{"compound": "Ba3Ta2O8", "space_group": "R-3m", "system": "W substituting for Ta, 1 in 4", "method": "r²SCAN", "net spin moment of the cell [μB]": 1}
{"compound": "InAlI4", "space_group": "P21/m, #11", "system": "neutral Vac_I center (site 4 of 6), 24-atom simulation cell", "method": "r²SCAN+rVV10", "net spin moment of the cell [μB]": 1, "largest spin moment on one atom [μB]": 0.305}
{"compound": "BaSrS2O8", "space_group": "P-3m1, #164", "system": "Cl_O center (1-fold site), substituted fraction x = 1/24", "method": "rMS-RPBEl", "net spin moment of the cell [μB]": 1, "largest spin moment on one atom [μB]": 0.264}
{"compound": "perovskite YGaO3", "system": "Zn_Ga center, substituted fraction x = 1/8", "method": "r²SCAN+D3(BJ)", "net spin moment of the cell [μB]": 1, "largest spin moment on one atom [μB]": 0.182}
{"compound": "Ti2HgBr4", "space_group": "C2/m, #12", "system": "neutral Hg_Ti center, 28-atom simulation cell", "method": "r²SCAN", "remark": "doubtful: a missing or small moment may come from starting with too little spin, or none", "net spin moment of the cell [μB]": 0.041, "largest spin moment on one atom [μB]": 0.024}
{"compound": "cubic perovskite strontium metasilicate", "system": "Re_Si center, substituted fraction x = 1/8", "method": "r²SCAN", "net spin moment of the cell [μB]": 3}
{"compound": "Ga2Al3BN6", "space_group": "R3, #146", "system": "Hg_Ga center (site 2 of 2), substituted fraction x = 1/8", "method": "MS2", "net spin moment of the cell [μB]": 1, "largest spin moment on one atom [μB]": 0.158}
{"compound": "LiAgCl2", "space_group": "P-4m2", "system": "neutral Ag interstitial, 32-atom cell", "method": "r²SCAN+D4", "net spin moment of the cell [μB]": 1, "largest spin moment on one atom [μB]": 0.128}